Calculations on zeta-Sn₃Cu₁₀ (P6₃/m) with r2SCAN meta-GGA yield a ρ of 9.13 g cm⁻³, an energy relative to competing phases of 31 meV per atom, an atomisation energy per atom of 3.72 eV per atom and a DOS(EF) of 0.22 per eV per atom. Experiment gives Sn3Cu10 (ζ-bronze, P63) a density of 8.95 g/cm³ (directly measured density).
With DFT (PBEsol), we obtain for Sc4Mg3 (I4/mmm) a formation energy per atom of 0.0 eV per atom.